Calculated properties

| compound | space group | case | theory | remark | result |
|---|---|---|---|---|---|
| MgZnO2 | R-3m | (11-20) surface, 6.1 Å film | PBE | - | mean distance to the nearest neighbour 2.013 Å; distance between the film's outermost nuclei 4.481 Å; shortest distance between two atoms 1.991 Å |
| hexagonal InH$_{3}$O$_{3}$ | P6$_{3}$/m | - | PBEsol | - | volume 9.1 Å³ per atom |
| orthorhombic ordered Hf$_{0.5}$Zr$_{0.5}$TiN | Cmmm | - | PET-OMat-S (machine-learned potential) | - | bulk modulus 186 GPa |
| trigonal InAl$_{2}$As$_{3}$ | P3m1 | - | PET-OMAD-S (machine-learned potential) | - | volume 24.6 Å³ per atom |
| orthorhombic tridymite (silicon dioxide) | C222$_{1}$ | (1 1 0) surface, 13.2 Å thick layer | PBE | - | mean distance to the nearest neighbour 1.592 Å; distance between the film's outermost nuclei 12.05 Å; shortest distance between two atoms 1.536 Å |
| orthorhombic TaFeP | Pnma | (0 1 0) surface, 5.3 Å thick layer | MACE-MPA-0 (machine-learned potential) | - | surface energy 2.52 J/m² |
| tetragonal ordered Sn$_{0.25}$Si$_{0.25}$Ge$_{0.5}$ | P$\bar{4}$m2 | - | PET-MAD-S 1.6 (machine-learned potential) | - | volume 24.9 Å³ per atom |
| HfNbN2 | Pmmn | (001) surface, 15.8 Å film | PBEsol | - | density of states within about 0.2 eV of the Fermi level 0.344 states/eV per atom |
| AgLiS | Cmcm | (100) surface, 9.0 Å film | LDA | - | electron affinity 3.37 eV |
| Zr2NbN3 | Immm | (010) surface, 6.8 Å film | PBE | - | surface energy 1.32 J/m² |
| hexagonal Sr$_{2}$Ag$_{2}$AsPb | P$\bar{6}$m2 | (11$\bar{2}$0) surface, 7.1 Å thick layer | PBE+D3(BJ) | - | density of states within about 0.2 eV of the Fermi level 0.832 states/eV per atom |
| L11 PtCu | - | (10$\bar{1}$0) surface, 6.3 Å thick layer | PBE | - | mean distance to the nearest neighbour 2.594 Å; distance between the film's outermost nuclei 5.274 Å; shortest distance between two atoms 2.548 Å |
| rhombohedral potassium hexafluorobromate (KBrF$_{6}$) | R$\bar{3}$ | (11$\bar{2}$0) surface, 3.8 Å thick layer | LDA | doubtful: it includes the strain energy of another functional's geometry | surface energy 0.17 J/m² |
| tetragonal ordered Sn$_{0.875}$Si$_{0.125}$ | I$\bar{4}$2m | - | PET-OMAD-S (machine-learned potential) | - | formation energy 0.06 eV per atom |
| monoclinic ordered SnS$_{1.5}$Se$_{0.5}$ | Cm | neutral Se-site vacancy (site 2 of 2), 24 atoms per supercell, pure elements as reference | r²SCAN+D3(BJ) | - | formation energy 1.76 eV |
| monoclinic ordered W$_{0.5}$Mo$_{0.5}$S$_{0.5}$Te$_{1.5}$ | Cm | 2D slab, 2 layers thick | r²SCAN+rVV10 | doubtful | ionization energy 5.28 eV |